Calculated properties

Rb₂USb₂S₆ in C2/m; r2SCAN+rVV10; unsigned quadrupole coupling constant (QCC) of Sb: 37.2 MHz; highest ν_NQR(Sb): 10.8 MHz
RaCe₂CoS₅ in I4/mcm; r²SCAN; 5d-projected electron count per Ce site in the occupied bands: 1.8; 4f-projected electron count per Ce site in the occupied bands: 1.2; centroid of the occupied Ce 4f PDOS (E_VBM = 0): -0.29 eV; 3d-projected electron count per Co site in the occupied bands: 7.4; centroid of the occupied Co 3d PDOS (E_VBM = 0): -3.12 eV; 3p-projected electron count per S site in the occupied bands: 4.8
Hf₂Al₃Ge₂ in C2/m; r²SCAN; formation energy per atom: -0.37 eV/atom
GaAlGe in F4̄3m; r²SCAN; imaginary part of the interband dielectric function at 0.5 eV: 704; imaginary part of the interband dielectric function at 0.75 eV: 168; imaginary part of the interband dielectric function at 1 eV: 61; imaginary part of the interband dielectric function at 1.25 eV: 35; imaginary part of the interband dielectric function at 1.5 eV: 29; imaginary part of the interband dielectric function at 2 eV: 17
Rb2PbPuBr8 in P2/m; r2SCAN+U; volume: 41.4 A^3/atom
BaNi₂(AsO₄)₂ in R3̄; r2SCAN+U; average on-site plus induced spin moment μs per Ni: 2 μ_B
Ca₃Cu₄Sb₄ in P3̄m1; r²SCAN; imaginary part of the interband dielectric function at 3 eV: 12; imaginary part of the interband dielectric function at 5 eV: 8.2
Rb3Sr2UTe6 in C2/m; r2SCAN+rVV10; average Rb Bader charge: 0.78 e; average Sr Bader charge: 1.48 e; average U Bader charge: 1.82 e; average Te Bader charge: -1.19 e
Ni₅InGa₂ in I4/mmm; r²SCAN; EFG tensor eigenvalue Vzz for In: 1.38 ×10²¹ V/m²; η of the EFG at In: 0.00; unsigned quadrupole coupling constant (QCC) of In: 25.8 MHz; highest ν_NQR(In): 4.30 MHz; EFG tensor eigenvalue Vzz for Ga: -2.35 ×10²¹ V/m²; η of the EFG at Ga: 0.00
MnTeF₂ in R3̄m; r2SCAN+U+rVV10; average Mn Bader charge: 1.64 e; average Te Bader charge: 0.02 e; average F Bader charge: -0.83 e
LiFe₂Br₆ in C2/c; r2SCAN+U+rVV10 shifted to the HSE06 gap; photon energy at which the direct absorption coefficient reaches 10 μm⁻¹: 1.96 eV
ZnGaAl₆ in P4/mmm; r²SCAN; volume: 15.9 A^3/atom
Cu₂TeCl₆ in R3̄; r2SCAN with spin–orbit coupling; valence-band spin splitting Δv: 0.00 meV; coefficient α of the SOC-induced valence-band spin splitting: 0.00 eV Å; conduction-band spin splitting: 0.00 meV; coefficient α of the linear-in-k spin splitting in the conduction band: 0.00 eV Å
LaAg3Si2 in C2/m; r²SCAN; La 5d contribution to N(EF) in states per eV per La atom: 0.38; La 4f contribution to N(EF) in states per eV per La atom: 0.071; Ag 4d contribution to N(EF) in states per eV per Ag atom: 0.058; Si 3p contribution to N(EF) in states per eV per Si atom: 0.36
FeIrO4 in I41md; r2SCAN+U; calculated fundamental gap including spin–orbit effects: 0.00 eV
FrY₅Te₈ in C2/m; r2SCAN+rVV10; mean Bader atomic volume of francium: 47.0 Å³; mean Bader atomic volume of yttrium: 16.4 Å³; mean Bader atomic volume of tellurium: 48.1 Å³